CaAg4Al in Cmmm
functional: DFT (r2SCAN)
colour CIELAB (L*): 91
colour CIELAB (a*): -3
colour CIELAB (b*): 11
colour CIELAB (C*): 12

ErV6Sn6 in P6/mmm
functional: DFT (r2SCAN)
colour CIELAB (L*): 73
colour CIELAB (a*): 2
colour CIELAB (b*): 3
colour CIELAB (C*): 3

Tl3InSn3S8 in R-3m
functional: r2SCAN+rVV10
colour CIELAB (L*): 61
colour CIELAB (a*): 4
colour CIELAB (b*): 1
colour CIELAB (C*): 4

Sc3RhAl3Si2 in P-62m
functional: DFT (r2SCAN)
colour CIELAB (L*): 75
colour CIELAB (a*): 4
colour CIELAB (b*): -2
colour CIELAB (C*): 5

Sc2CSb in R-3m
functional: DFT (r2SCAN)
colour CIELAB (L*): 76
colour CIELAB (a*): 1
colour CIELAB (b*): 3
colour CIELAB (C*): 3

CaAu3Si in P4/nmm
functional: DFT (r2SCAN)
colour CIELAB (L*): 81
colour CIELAB (a*): 3
colour CIELAB (b*): 5
colour CIELAB (C*): 5

Y3Sc2S7 in C2/m
functional: DFT (r2SCAN)
colour CIELAB (L*): 50
colour CIELAB (a*): -2
colour CIELAB (b*): -9
colour CIELAB (C*): 9

Y3Au4Sn2Si2 in Immm
functional: DFT (r2SCAN)
colour CIELAB (L*): 77
colour CIELAB (a*): 1
colour CIELAB (b*): 2
colour CIELAB (C*): 2

Mg4Rh2Cu in R-3m
functional: DFT (r2SCAN)
colour CIELAB (L*): 84
colour CIELAB (a*): -1
colour CIELAB (b*): 5
colour CIELAB (C*): 6

LaAuZn2 in Amm2
functional: DFT (r2SCAN)
colour CIELAB (L*): 82
colour CIELAB (a*): 1
colour CIELAB (b*): 2
colour CIELAB (C*): 2

MoZn2Al in P4/mmm
functional: DFT (r2SCAN)
colour CIELAB (L*): 69
colour CIELAB (a*): 3
colour CIELAB (b*): -1
colour CIELAB (C*): 3

Sr2Au6Ga in Fm-3m
functional: DFT (r2SCAN)
colour CIELAB (L*): 86
colour CIELAB (a*): -4
colour CIELAB (b*): -4
colour CIELAB (C*): 6

Ta8VGa2 in C2/m
functional: DFT (r2SCAN)
colour CIELAB (L*): 79
colour CIELAB (a*): 1
colour CIELAB (b*): 4
colour CIELAB (C*): 4

Hf2Ge in P-62m
functional: DFT (r2SCAN)
colour CIELAB (L*): 81
colour CIELAB (a*): -7
colour CIELAB (b*): 12
colour CIELAB (C*): 14

Sc2RuGe2 in C2/m
functional: DFT (r2SCAN)
colour CIELAB (L*): 73
colour CIELAB (a*): 1
colour CIELAB (b*): -1
colour CIELAB (C*): 1

Mg2Rh3Sn in Cmmm
functional: DFT (r2SCAN)
colour CIELAB (L*): 78
colour CIELAB (a*): 1
colour CIELAB (b*): 0.00
colour CIELAB (C*): 1

FeRh2Zn in P4/mmm
functional: DFT (r2SCAN)
colour CIELAB (L*): 83
colour CIELAB (a*): 2
colour CIELAB (b*): 0.00
colour CIELAB (C*): 2

Ba2MgCu3As4 in P-4m2
functional: DFT (r2SCAN)
colour CIELAB (L*): 65
colour CIELAB (a*): -2
colour CIELAB (b*): -5
colour CIELAB (C*): 5

Y2Ni6SiB in R-3m
functional: DFT (r2SCAN)
colour CIELAB (L*): 78
colour CIELAB (a*): 4
colour CIELAB (b*): 4
colour CIELAB (C*): 6

Rh2FeSn in Fm-3m
functional: DFT (r2SCAN)
colour CIELAB (L*): 77
colour CIELAB (a*): 2
colour CIELAB (b*): 0.00
colour CIELAB (C*): 2

Ag3TeSe2 in C2/m
functional: r2SCAN+rVV10
colour CIELAB (L*): 61
colour CIELAB (a*): 2
colour CIELAB (b*): -3
colour CIELAB (C*): 4

BaPd4Pt in Cmmm
functional: DFT (r2SCAN)
colour CIELAB (L*): 80
colour CIELAB (a*): 1
colour CIELAB (b*): 1
colour CIELAB (C*): 1

ordered W0.5Mo0.5Te0.5Se0.5S in P3m1
functional: r2SCAN+rVV10
colour CIELAB (L*): 69
colour CIELAB (a*): 1
colour CIELAB (b*): -4
colour CIELAB (C*): 4

Ca3Pd6PtB2 in R-3m
functional: DFT (r2SCAN)
colour CIELAB (L*): 81
colour CIELAB (a*): -3
colour CIELAB (b*): 6
colour CIELAB (C*): 7

V4GeC2As in P-6m2
functional: DFT (r2SCAN)
colour CIELAB (L*): 77
colour CIELAB (a*): -1
colour CIELAB (b*): 7
colour CIELAB (C*): 7

Sc2Pd3In2 in R-3m
functional: DFT (r2SCAN)
colour CIELAB (L*): 77
colour CIELAB (a*): -1
colour CIELAB (b*): 5
colour CIELAB (C*): 5

NbIrGe in Pnma
functional: DFT (r2SCAN)
colour CIELAB (L*): 79
colour CIELAB (a*): -1
colour CIELAB (b*): 3
colour CIELAB (C*): 3

BaIrSnGe2 in I4mm
functional: DFT (r2SCAN)
colour CIELAB (L*): 73
colour CIELAB (a*): 9
colour CIELAB (b*): -1
colour CIELAB (C*): 9

MoZnAl2 in I4/mmm
functional: DFT (r2SCAN)
colour CIELAB (L*): 77
colour CIELAB (a*): -2
colour CIELAB (b*): -4
colour CIELAB (C*): 4

YPd5Au2 in Pbam
functional: DFT (r2SCAN)
colour CIELAB (L*): 79
colour CIELAB (a*): 3
colour CIELAB (b*): 5
colour CIELAB (C*): 5

Mg8Au3Sn2 in Cmmm
functional: DFT (r2SCAN)
colour CIELAB (L*): 77
colour CIELAB (a*): 5
colour CIELAB (b*): -6
colour CIELAB (C*): 8

Sc2Zn2Ga3 in Cmcm
functional: DFT (r2SCAN)
colour CIELAB (L*): 80
colour CIELAB (a*): -1
colour CIELAB (b*): 3
colour CIELAB (C*): 3